crystal	symmetry	theory	result
Co2NbLiB8	Amm2	the RPA on the volume (on r2SCAN's orbitals)	volume by the RPA 8.27 Å³ per atom
Tl3HSe2O8	C2/m	r²SCAN	volume 17 Å³ per atom